First-principles data

amorphous oxide of gallium and tin, metal atomic ratio 1:1 by HSE06 hybrid DFT (remark: a learned potential made the glass; not checked against measurements) → relative contribution of Ga orbitals to the bottom conduction state 15 %, relative contribution of Sn orbitals to the bottom conduction state 30 %, relative contribution of O orbitals to the bottom conduction state 55 %